GeSiO₄ (Cmmm, no. 65), +3% [010] uniaxial strain
functional: optB88-vdW
lowest zone-centre optic mode frequency (negative when imaginary): 188.9 cm-1

wurtzite aluminum nitride (P6₃mc, no. 186)
functional: r2SCAN+D3(BJ)
lowest zone-centre optic mode frequency (negative when imaginary): 249.6 cm-1
⟨ε∞⟩: 4.186
experiment: electronic permittivity = 4.6

tetragonal diplatinum silicide, uniaxial ε_[001] = +1.5%, ε⊥ = 0
functional: GGA-PBE
lowest zone-centre optic mode frequency (negative when imaginary): 119.2 cm-1

LuYO₃ (P3m1, no. 156), in the unit cell of LaYO₃
functional: SevenNet-l3i5 (machine-learned potential)
lowest zone-centre optic mode frequency (negative when imaginary): 50.48 cm-1

ThRh₂ (P6₃/mmc, no. 194), P = 6 GPa
functional: PET-OMat-S (machine-learned potential)
lowest zone-centre optic mode frequency (negative when imaginary): 71.89 cm-1

In2GaAs3 (I-4m2)
functional: GGA-PBEsol
lowest zone-centre optic mode frequency (negative when imaginary): 45.39 cm-1

scandium oxyorthosilicate (Sc₂SiO₅) (Cmc2₁, no. 36)
functional: MACE-MPA-0 (machine-learned potential)
lowest zone-centre optic mode frequency (negative when imaginary): 112.4 cm-1

rhodium(III) sulfide (Rh₂S₃) (R3̄c, no. 167)
functional: vdW-DF
lowest zone-centre optic mode frequency (negative when imaginary): 141.2 cm-1

beta-lutetium pyrosilicate, in the unit cell of In₂Si₂O₇
functional: GGA-PBE
lowest zone-centre optic mode frequency (negative when imaginary): 86.41 cm-1

KCaSnNbO₆ (F4̄3m, no. 216)
functional: MACE-MPA-0 (machine-learned potential)
lowest zone-centre optic mode frequency (negative when imaginary): -182.2 cm-1

BO2N, sheet, -1% uniaxial strain in its plane, at right angles to a shortest lattice vector
functional: rev-vdW-DF2
lowest zone-centre optic mode frequency (negative when imaginary): 208.8 cm-1

Ge7Si5 (Cm)
functional: Tersoff (force field)
lowest zone-centre optic mode frequency (negative when imaginary): 104.4 cm-1